{"formula": "reaction Ru(chd)(CO)3* → Ru(chd)(CO)2* + CO* on Ru(10-15)", "case": "chd: 1,3-cyclohexadiene", "xc": "RPBE//rev-vdW-DF2", "remark": "it probably has a faster way to split", "Ea from the adsorbed reactant [eV]": 0.05, "apparent activation energy relative to the gas-phase reactant [eV]": -1.30}